Formula	Symmetry	Method	Energy of mixing from Sr6S5Se and Sr6Te5Se in the C2/m structure [meV/atom]
Sr6Te4SSe	C2/m, No. 12	hybrid DFT (HSE06)	23.82